When the gas-phase reaction SiMe3Cl + NH3 → SiMe2Cl(NH2) + CH4 is calculated with transition-state theory on PBE0-D3(BJ) (remark: not checked against measurements; the barrier from the reactants' complex may be much higher), the log10 of the pseudo-first-order rate constant in s⁻¹ at 100 Pa of co-reactant and 200 °C is -21.2, the log10 of the pseudo-first-order rate constant in s⁻¹ at 100 Pa of co-reactant and 300 °C is -17.0 and the log10 of the pseudo-first-order rate constant in s⁻¹ at 100 Pa of co-reactant and 400 °C is -14.1.
When the gas-phase reaction IrCp(chd) + H2 → IrH(chd) + CpH (chd: 1,3-cyclohexadiene) is calculated with transition-state theory on ωB97M(2)//PBE0-D3(BJ) (remark: not checked against measurements; the saddle lies below the separated products; oxidative addition wasn't searched), the log10 of the pseudo-first-order rate constant in s⁻¹ at 100 Pa of co-reactant and 200 °C is -19.6, the log10 of the pseudo-first-order rate constant in s⁻¹ at 100 Pa of co-reactant and 300 °C is -14.4 and the log10 of the pseudo-first-order rate constant in s⁻¹ at 100 Pa of co-reactant and 400 °C is -10.7.
When the gas-phase reaction Si(OH)(OtBu)3 + H2O → Si(OH)2(OtBu)2 + tBuOH is calculated with transition-state theory on ωB97M-V//PBE0-D3(BJ) (remark: not checked against measurements; the barrier from the reactants' complex may be much higher), the log10 of the pseudo-first-order rate constant in s⁻¹ at 100 Pa of co-reactant and 200 °C is -10.7, the log10 of the pseudo-first-order rate constant in s⁻¹ at 100 Pa of co-reactant and 300 °C is -8.6 and the log10 of the pseudo-first-order rate constant in s⁻¹ at 100 Pa of co-reactant and 400 °C is -7.1.
We ran transition-state theory on r2SCAN-D4//PBE0-D3(BJ) on the gas-phase reaction MoO2F2 + H2 → MoO2HF + HF (remark: not checked against measurements) and found that its log10 of the pseudo-first-order rate constant in s⁻¹ at 100 Pa of co-reactant and 200 °C is -12.9, its log10 of the pseudo-first-order rate constant in s⁻¹ at 100 Pa of co-reactant and 300 °C is -9.9 and its log10 of the pseudo-first-order rate constant in s⁻¹ at 100 Pa of co-reactant and 400 °C is -7.9.
When the gas-phase reaction Ir(iPr-amd)(chd) + NH3 → Ir(NH2)(chd) + HiPr-amd (chd: 1,3-cyclohexadiene, iPr-amd: N,N'-diisopropylacetamidinato) is calculated with transition-state theory on ωB97M-V (remark: not checked against measurements; the saddle lies below the separated products; the barrier from the reactants' complex may be much higher), the log10 of the pseudo-first-order rate constant in s⁻¹ at 100 Pa of co-reactant and 200 °C is -2.0, the log10 of the pseudo-first-order rate constant in s⁻¹ at 100 Pa of co-reactant and 300 °C is -1.4 and the log10 of the pseudo-first-order rate constant in s⁻¹ at 100 Pa of co-reactant and 400 °C is -0.9.
When the gas-phase reaction TiCp(OMe)3 + HF → TiF(OMe)3 + CpH is calculated with transition-state theory on r2SCAN-D4//PBE0-D3(BJ) (remark: not checked against measurements; the barrier from the reactants' complex may be much higher), the log10 of the pseudo-first-order rate constant in s⁻¹ at 100 Pa of co-reactant and 200 °C is -0.3, the log10 of the pseudo-first-order rate constant in s⁻¹ at 100 Pa of co-reactant and 300 °C is 0.2 and the log10 of the pseudo-first-order rate constant in s⁻¹ at 100 Pa of co-reactant and 400 °C is 0.6.
When the gas-phase reaction ZnCl2 + H2S → ZnCl(SH) + HCl is calculated with transition-state theory on r2SCAN-D4//PBE0-D3(BJ) (remark: not checked against measurements; the saddle lies below the separated products; the barrier from the reactants' complex may be much higher), the log10 of the pseudo-first-order rate constant in s⁻¹ at 100 Pa of co-reactant and 200 °C is 2.3, the log10 of the pseudo-first-order rate constant in s⁻¹ at 100 Pa of co-reactant and 300 °C is 2.6 and the log10 of the pseudo-first-order rate constant in s⁻¹ at 100 Pa of co-reactant and 400 °C is 2.8.
When the gas-phase reaction Rh(hfac)(CO)2 + H2 → RhH(CO)2 + Hhfac (hfac: hexafluoroacetylacetonato) is calculated with transition-state theory on PBE0-D3(BJ) (remark: not checked against measurements; the saddle lies below the separated products; oxidative addition wasn't searched), the log10 of the pseudo-first-order rate constant in s⁻¹ at 100 Pa of co-reactant and 200 °C is -5.6, the log10 of the pseudo-first-order rate constant in s⁻¹ at 100 Pa of co-reactant and 300 °C is -3.8 and the log10 of the pseudo-first-order rate constant in s⁻¹ at 100 Pa of co-reactant and 400 °C is -2.6.
When the gas-phase reaction WOBr4 + H2 → W(O)HBr3 + HBr is calculated with transition-state theory on ωB97M(2)//PBE0-D3(BJ) (remark: not checked against measurements), the log10 of the pseudo-first-order rate constant in s⁻¹ at 100 Pa of co-reactant and 200 °C is -8.2, the log10 of the pseudo-first-order rate constant in s⁻¹ at 100 Pa of co-reactant and 300 °C is -6.1 and the log10 of the pseudo-first-order rate constant in s⁻¹ at 100 Pa of co-reactant and 400 °C is -4.6.
We ran transition-state theory on ωB97M-V//PBE0-D3(BJ) on the gas-phase reaction Rh(MeCp)(C2H4)2 + H2 → RhH(C2H4)2 + MeCpH (remark: not checked against measurements; oxidative addition wasn't searched) and found that its log10 of the pseudo-first-order rate constant in s⁻¹ at 100 Pa of co-reactant and 200 °C is -15.1, its log10 of the pseudo-first-order rate constant in s⁻¹ at 100 Pa of co-reactant and 300 °C is -11.8 and its log10 of the pseudo-first-order rate constant in s⁻¹ at 100 Pa of co-reactant and 400 °C is -9.4.
When the gas-phase reaction WEt6 + NH3 → WEt5(NH2) + C2H6 is calculated with transition-state theory on CCSD(T)//PBE0-D3(BJ) (remark: not checked against measurements; the barrier from the reactants' complex may be much higher), the log10 of the pseudo-first-order rate constant in s⁻¹ at 100 Pa of co-reactant and 200 °C is -6.2, the log10 of the pseudo-first-order rate constant in s⁻¹ at 100 Pa of co-reactant and 300 °C is -4.7 and the log10 of the pseudo-first-order rate constant in s⁻¹ at 100 Pa of co-reactant and 400 °C is -3.6.
We ran transition-state theory on ωB97M-V//PBE0-D3(BJ) on the gas-phase reaction ZnMe2 + H2S → ZnMe(SH) + CH4 (remark: not checked against measurements; the barrier from the reactants' complex may be much higher) and found that its log10 of the pseudo-first-order rate constant in s⁻¹ at 100 Pa of co-reactant and 200 °C is -6.0, its log10 of the pseudo-first-order rate constant in s⁻¹ at 100 Pa of co-reactant and 300 °C is -4.3 and its log10 of the pseudo-first-order rate constant in s⁻¹ at 100 Pa of co-reactant and 400 °C is -3.1.
We ran transition-state theory on PBE0-D3(BJ) on the gas-phase reaction AlH3(NEtMe2) + HF → AlH2F(NEtMe2) + H2 (remark: not checked against measurements; the reactants first form a complex; the barrier from the reactants' complex may be much higher) and found that its log10 of the pseudo-first-order rate constant in s⁻¹ at 100 Pa of co-reactant and 200 °C is 2.9, its log10 of the pseudo-first-order rate constant in s⁻¹ at 100 Pa of co-reactant and 300 °C is 2.8 and its log10 of the pseudo-first-order rate constant in s⁻¹ at 100 Pa of co-reactant and 400 °C is 2.7.
When the gas-phase reaction RhF3 + NH3 → RhF2(NH2) + HF is calculated with transition-state theory on ωB97M-V (remark: not checked against measurements; the saddle lies below the separated products; unsure, as CCSD(T) disagrees; a ground state's spin is unsure; the reactants first form a complex; the barrier from the reactants' complex may be much higher; at the collision or kT/h limit), the log10 of the pseudo-first-order rate constant in s⁻¹ at 100 Pa of co-reactant and 400 °C is 6.9.
We ran transition-state theory on CCSD(T)//PBE0-D3(BJ) on the gas-phase reaction SiH(NMe2)3 + H2O → Si(NMe2)3(OH) + H2 (remark: not checked against measurements; the barrier from the reactants' complex may be much higher) and found that its log10 of the pseudo-first-order rate constant in s⁻¹ at 100 Pa of co-reactant and 200 °C is -15.1, its log10 of the pseudo-first-order rate constant in s⁻¹ at 100 Pa of co-reactant and 300 °C is -12.1 and its log10 of the pseudo-first-order rate constant in s⁻¹ at 100 Pa of co-reactant and 400 °C is -10.0.
When the gas-phase reaction MoEt6 + H2O → MoEt5(OH) + C2H6 is calculated with transition-state theory on ωB97M(2)//PBE0-D3(BJ) (remark: not checked against measurements; the barrier from the reactants' complex may be much higher), the log10 of the pseudo-first-order rate constant in s⁻¹ at 100 Pa of co-reactant and 200 °C is -5.7, the log10 of the pseudo-first-order rate constant in s⁻¹ at 100 Pa of co-reactant and 300 °C is -4.3 and the log10 of the pseudo-first-order rate constant in s⁻¹ at 100 Pa of co-reactant and 400 °C is -3.3.
We ran transition-state theory on CCSD(T)//PBE0-D3(BJ) on the gas-phase reaction SiH2Cl2 + NH3 → SiHCl2(NH2) + H2 (remark: not checked against measurements; the barrier from the reactants' complex may be much higher) and found that its log10 of the pseudo-first-order rate constant in s⁻¹ at 100 Pa of co-reactant and 200 °C is -14.6, its log10 of the pseudo-first-order rate constant in s⁻¹ at 100 Pa of co-reactant and 300 °C is -11.5 and its log10 of the pseudo-first-order rate constant in s⁻¹ at 100 Pa of co-reactant and 400 °C is -9.3.
When the gas-phase reaction BiEt3 + NH3 → BiEt2(NH2) + C2H6 is calculated with transition-state theory on CCSD(T)//PBE0-D3(BJ) (remark: not checked against measurements; the barrier from the reactants' complex may be much higher), the log10 of the pseudo-first-order rate constant in s⁻¹ at 100 Pa of co-reactant and 200 °C is -18.5, the log10 of the pseudo-first-order rate constant in s⁻¹ at 100 Pa of co-reactant and 300 °C is -14.8 and the log10 of the pseudo-first-order rate constant in s⁻¹ at 100 Pa of co-reactant and 400 °C is -12.1.
When the gas-phase reaction TiI4 + H2O → TiI3(OH) + HI is calculated with transition-state theory on PBE0-D3(BJ) (remark: not checked against measurements; the barrier from the reactants' complex may be much higher), the log10 of the pseudo-first-order rate constant in s⁻¹ at 100 Pa of co-reactant and 200 °C is -0.6, the log10 of the pseudo-first-order rate constant in s⁻¹ at 100 Pa of co-reactant and 300 °C is 0.1 and the log10 of the pseudo-first-order rate constant in s⁻¹ at 100 Pa of co-reactant and 400 °C is 0.7.
When the gas-phase reaction Ta(OtBu)5 + H2S → Ta(OtBu)4(SH) + tBuOH is calculated with transition-state theory on r2SCAN-D4//PBE0-D3(BJ) (remark: not checked against measurements; the saddle lies below the separated products; the barrier from the reactants' complex may be much higher), the log10 of the pseudo-first-order rate constant in s⁻¹ at 100 Pa of co-reactant and 200 °C is 1.5, the log10 of the pseudo-first-order rate constant in s⁻¹ at 100 Pa of co-reactant and 300 °C is 1.5 and the log10 of the pseudo-first-order rate constant in s⁻¹ at 100 Pa of co-reactant and 400 °C is 1.5.
When the gas-phase reaction MoBr5 + SiH4 → MoHBr4 + SiH3Br is calculated with transition-state theory on ωB97M(2)//PBE0-D3(BJ) (remark: not checked against measurements), the log10 of the pseudo-first-order rate constant in s⁻¹ at 100 Pa of co-reactant and 200 °C is -4.0, the log10 of the pseudo-first-order rate constant in s⁻¹ at 100 Pa of co-reactant and 300 °C is -2.9 and the log10 of the pseudo-first-order rate constant in s⁻¹ at 100 Pa of co-reactant and 400 °C is -2.1.
When the gas-phase reaction Pt(MeCp)Me3 + H2 → Pt(MeCp)HMe2 + CH4 is calculated with transition-state theory on ωB97M-V//PBE0-D3(BJ) (remark: not checked against measurements; oxidative addition wasn't searched), the log10 of the pseudo-first-order rate constant in s⁻¹ at 100 Pa of co-reactant and 200 °C is -16.9, the log10 of the pseudo-first-order rate constant in s⁻¹ at 100 Pa of co-reactant and 300 °C is -13.2 and the log10 of the pseudo-first-order rate constant in s⁻¹ at 100 Pa of co-reactant and 400 °C is -10.7.
We ran transition-state theory on PBE0-D3(BJ) on the gas-phase reaction SiH2Me2 + H2O → SiHMe2(OH) + H2 (remark: not checked against measurements; the barrier from the reactants' complex may be much higher) and found that its log10 of the pseudo-first-order rate constant in s⁻¹ at 100 Pa of co-reactant and 200 °C is -12.6, its log10 of the pseudo-first-order rate constant in s⁻¹ at 100 Pa of co-reactant and 300 °C is -9.9 and its log10 of the pseudo-first-order rate constant in s⁻¹ at 100 Pa of co-reactant and 400 °C is -8.0.
We ran transition-state theory on r2SCAN-D4//PBE0-D3(BJ) on the gas-phase reaction Ir(thd)(chd) + H2 → IrH(chd) + Hthd (chd: 1,3-cyclohexadiene, thd: 2,2,6,6-tetramethyl-3,5-heptanedionato) (remark: not checked against measurements; the saddle lies below the separated products; oxidative addition wasn't searched) and found that its log10 of the pseudo-first-order rate constant in s⁻¹ at 100 Pa of co-reactant and 200 °C is -6.7, its log10 of the pseudo-first-order rate constant in s⁻¹ at 100 Pa of co-reactant and 300 °C is -4.3 and its log10 of the pseudo-first-order rate constant in s⁻¹ at 100 Pa of co-reactant and 400 °C is -3.0.
When the gas-phase reaction Ru(allyl)2(cod) + NH3 → Ru(allyl)(NH2)(cod) + propene (cod: 1,5-cyclooctadiene) is calculated with transition-state theory on CCSD(T)//PBE0-D3(BJ) (remark: not checked against measurements; the barrier from the reactants' complex may be much higher), the log10 of the pseudo-first-order rate constant in s⁻¹ at 100 Pa of co-reactant and 200 °C is -15.0, the log10 of the pseudo-first-order rate constant in s⁻¹ at 100 Pa of co-reactant and 300 °C is -11.9 and the log10 of the pseudo-first-order rate constant in s⁻¹ at 100 Pa of co-reactant and 400 °C is -9.6.
We ran transition-state theory on ωB97M-V//PBE0-D3(BJ) on the gas-phase reaction GeBr4 + NH3 → GeBr3(NH2) + HBr (remark: not checked against measurements; the barrier from the reactants' complex may be much higher) and found that its log10 of the pseudo-first-order rate constant in s⁻¹ at 100 Pa of co-reactant and 200 °C is -4.8, its log10 of the pseudo-first-order rate constant in s⁻¹ at 100 Pa of co-reactant and 300 °C is -3.5 and its log10 of the pseudo-first-order rate constant in s⁻¹ at 100 Pa of co-reactant and 400 °C is -2.6.
We ran transition-state theory on ωB97M-V//PBE0-D3(BJ) on the gas-phase reaction YI3 + H2O → YI2(OH) + HI (remark: not checked against measurements; the saddle lies below the separated products; the reactants first form a complex; the barrier from the reactants' complex may be much higher) and found that its log10 of the pseudo-first-order rate constant in s⁻¹ at 100 Pa of co-reactant and 200 °C is 5.3, its log10 of the pseudo-first-order rate constant in s⁻¹ at 100 Pa of co-reactant and 300 °C is 5.6 and its log10 of the pseudo-first-order rate constant in s⁻¹ at 100 Pa of co-reactant and 400 °C is 5.6.
We ran transition-state theory on CCSD(T)//PBE0-D3(BJ) on the gas-phase reaction LaI3 + H2O → LaI2(OH) + HI (remark: not checked against measurements; the saddle lies below the separated products; the reactants first form a complex; the barrier from the reactants' complex may be much higher) and found that its log10 of the pseudo-first-order rate constant in s⁻¹ at 100 Pa of co-reactant and 200 °C is 3.8, its log10 of the pseudo-first-order rate constant in s⁻¹ at 100 Pa of co-reactant and 300 °C is 4.3 and its log10 of the pseudo-first-order rate constant in s⁻¹ at 100 Pa of co-reactant and 400 °C is 4.2.
When the gas-phase reaction La(NEtMe)3 + NH3 → La(NH2)(NEtMe)2 + HNEtMe is calculated with transition-state theory on CCSD(T)//PBE0-D3(BJ) (remark: not checked against measurements; the saddle lies below the separated products; the reactants first form a complex; the barrier from the reactants' complex may be much higher), the log10 of the pseudo-first-order rate constant in s⁻¹ at 100 Pa of co-reactant and 200 °C is 6.5, the log10 of the pseudo-first-order rate constant in s⁻¹ at 100 Pa of co-reactant and 300 °C is 5.8 and the log10 of the pseudo-first-order rate constant in s⁻¹ at 100 Pa of co-reactant and 400 °C is 5.3.
When the gas-phase reaction W(NEt2)6 + H2O → W(NEt2)5(OH) + HNEt2 is calculated with transition-state theory on ωB97M(2)//PBE0-D3(BJ) (remark: not checked against measurements; the barrier from the reactants' complex may be much higher), the log10 of the pseudo-first-order rate constant in s⁻¹ at 100 Pa of co-reactant and 200 °C is -23.5, the log10 of the pseudo-first-order rate constant in s⁻¹ at 100 Pa of co-reactant and 300 °C is -19.1 and the log10 of the pseudo-first-order rate constant in s⁻¹ at 100 Pa of co-reactant and 400 °C is -15.9.
When the gas-phase reaction SiH3(NEt2) + H2O → SiH3(OH) + HNEt2 is calculated with transition-state theory on ωB97M-V//PBE0-D3(BJ) (remark: not checked against measurements; the barrier from the reactants' complex may be much higher), the log10 of the pseudo-first-order rate constant in s⁻¹ at 100 Pa of co-reactant and 200 °C is -5.7, the log10 of the pseudo-first-order rate constant in s⁻¹ at 100 Pa of co-reactant and 300 °C is -4.4 and the log10 of the pseudo-first-order rate constant in s⁻¹ at 100 Pa of co-reactant and 400 °C is -3.5.